Computed values

Crystal  Symmetry  System  Method  Remark  Formation energy per atom [eV per atom]  expt.
Pb2CGe  R3m, rhombohedral  -  r2SCAN+SOC  doubtful: it includes the strain energy of another functional's geometry  0.98  -
Pt3SnSSe7  P3m1, trigonal  -  PET-OMat-S (machine-learned potential)  doubtful: it includes the strain energy of another functional's geometry  -0.37  -
MoNbS3Se  P3m1, trigonal  -  PBE+D3(BJ)  -  -0.98  -
MnCrTe2  R3m, rhombohedral  -  BLYP  -  -0.11  -
zinc-blende Si0.5Ge0.5  F-43m, cubic  -  DFT-r2SCAN  doubtful: it includes the strain energy of another functional's geometry  0.03  -
ordered WS1.25Se0.75  Cm, monoclinic  Cm chemical order, 35% hetero-pairs  PBE+D3(BJ)  -  -0.79  -
In3Y3Sc2O12  R3, rhombohedral  -  MACE-MPA-0 (machine-learned potential)  -  -2.93  -
ordered Cd0.5Zn0.5O  P3m1, trigonal  -  DFT (LDA)  -  -1.46  -
ZnMgGe2O6  R3, rhombohedral  -  PW91  doubtful: it includes the strain energy of another functional's geometry  -1.90  -
BaFe2S4  P6322  -  DFT-PBEsol  -  -0.86  -
Fe2Co4GePb  P4/mmm, tetragonal  -  DFT-PBE  doubtful: it includes the strain energy of another functional's geometry  0.10  -
NiSb  F-43m  -  DFT-PBEsol  -  0.23  NiSb (γ, P63/mmc): formation enthalpy = -66.2 kJ/mol, or -0.343 eV/atom
Si2GeP4  P21/m, monoclinic  -  SCAN  doubtful: it includes the strain energy of another functional's geometry  0.14  -
Sc2GaN3  P3m1, trigonal  -  DFT (LDA)  doubtful: it includes the strain energy of another functional's geometry  -1.77  -
Co4WTi  R-3m, rhombohedral  -  DFT-r2SCAN  -  -0.07  -
Ga3AlLi4O8  P-3m1, trigonal  -  DFT-PBE  -  -1.97  -
C15 Zn2Zr  -  -  MS2  -  -0.33  formation enthalpy = -148 kJ/mol (298 K)
NbBiSe2Te2  P-6m2, hexagonal  -  PET-OMAD-S (machine-learned potential)  doubtful: it includes the strain energy of another functional's geometry  -0.36  -
NbFeS4  P-6m2, hexagonal  FM ordering  DFT-PBE  doubtful: it includes the strain energy of another functional's geometry  -0.63  -
ordered In0.75Ga0.25Sb  P-43m, cubic  -  PBE+D3  -  -0.14  -
VMo3S8  P-6m2, hexagonal  -  DFT-PBE  doubtful: it includes the strain energy of another functional's geometry  -0.87  -
VPd3  I4/mmm  -  DFT-PBE  -  -0.24  -
LiAg2Bi  Fm-3m  -  SevenNet-l3i5 (machine-learned potential)  -  -0.16  -
Y2Zr2O7  Fd-3m  -  r2SCAN+D3(BJ)  -  -3.83  Y2Zr2O7 (Fm-3m): formation enthalpy = -985.18 kcal/mol (298 K)